When the (011̄4) Ga₂₃Si₂As₁₂P₁₁ surface (P3m1, No. 156) is calculated with r²SCAN (remark: may be polar), the surface energy γ is 0.84 J m⁻².
We ran r²SCAN on the (100) TiCoGa₄Ge surface (P4/mmm, No. 123) (spin polarisation off) and found that its surface energy γ is 0.83 J m⁻².
We ran r²SCAN on the (100) surface of ZnGaAlGeN4 (P21) and found that its surface energy γ is 1.93 J m⁻².
We ran r²SCAN+rVV10 on the (221̄) CsBiTe₂ surface (C2/c, No. 15) and found that its surface energy γ is 0.23 J m⁻².
When the (301) surface of Fe3NiAl4 (P4/mmm) is calculated with r²SCAN, the surface energy γ is 2.09 J m⁻².
When the (0001) surface of Tl2Sc6Sb3Te6 (P63/mcm) is calculated with r²SCAN, the surface energy γ is 0.13 J m⁻².
When the (101̄1) AlB2-type gadolinium diboride surface is calculated with r²SCAN, the surface energy γ is 1.65 J m⁻².
We ran r²SCAN on the (111) Ti₂WSi₆ surface (C222, No. 21) and found that its surface energy γ is 2.11 J m⁻².
We ran r²SCAN+rVV10 on the (311) yttrium monosilicide surface (Fm3̄m, No. 225) and found that its surface energy γ is 0.69 J m⁻².
When the (0001) GaAlO₃ surface (R3c, No. 161) is calculated with r²SCAN, the surface energy γ is 1.67 J m⁻².
When the (001) surface of CrSi11O25 (P2) (no spin) is calculated with r²SCAN (remark: may be polar), the surface energy γ is 1.11 J m⁻².
When the (331) LaPtCu₄ surface (F4̄3m, No. 216) is calculated with r²SCAN, the surface energy γ is 1.24 J m⁻².
We ran r²SCAN on the (100) PZT 75/25 surface (Pm, No. 6) and found that its surface energy γ is 0.94 J m⁻².
When the (112̄0) TiNbMoN₃ surface (R3, No. 146) is calculated with r²SCAN, the surface energy γ is 2.95 J m⁻².
We ran r²SCAN on the (11-1) surface of YMg5Zn14O(OH)20F19 (P1) and found that its surface energy γ is 0.54 J m⁻².
We ran r²SCAN on the (010) HfMoO₅ surface (C2/c, No. 15) and found that its surface energy γ is 0.57 J m⁻².
We ran r²SCAN+rVV10 on the (112̄2) KAu₂ surface (P6/mmm, No. 191) (remark: perhaps lowered by a distortion) and found that its surface energy γ is 0.47 J m⁻².
When the (210) La₂InGe₂ surface (P4/mbm, No. 127) is calculated with r²SCAN, the surface energy γ is 0.82 J m⁻².
When the (110) LaCu₃O₄ surface (Pm3̄n, No. 223) is calculated with r²SCAN, the surface energy γ is 0.88 J m⁻².
We ran r²SCAN on the (001) Ga₃Al₄SbAs₆ surface (C2, No. 5) and found that its surface energy γ is 0.80 J m⁻².
When the (011̄8) Zr₂GeSeS₄ surface (P3m1, No. 156) is calculated with r²SCAN (remark: may be polar), the surface energy γ is 0.39 J m⁻².
When the (107) Ru₂Al₂Si surface (I4/mmm, No. 139) is calculated with r²SCAN, the surface energy γ is 1.76 J m⁻².
We ran r²SCAN on the (213̄2) Mg₃Pt₅B surface (P6₃/mcm, No. 193) (remark: perhaps lowered by a distortion) and found that its surface energy γ is 1.13 J m⁻².
When the (0001) Sc₂Zr₅O₁₃ surface (R3, No. 146) is calculated with r²SCAN, the surface energy γ is 1.08 J m⁻².